Task: estimate the DFT (r2SCAN) result for CaCu₂S₂ [P3̄m1].
Answer: average volume per atom 17.1 Å3/atom

Task: estimate the DFT-PBEsol result for BiO₆Sc₂Ti [R3].
Answer: average volume per atom 12.3 Å3/atom

Task: estimate the hybrid DFT (HSE06) result for Ni6CuAgGa4 [I4/mmm] (+3% biaxial strain in the (100) plane).
Answer: average volume per atom 12.6 Å3/atom

Q: What does HISS+SOC give for CoIr₂Zr [P4/mmm]?
A: The average volume per atom is 14.6 Å3/atom.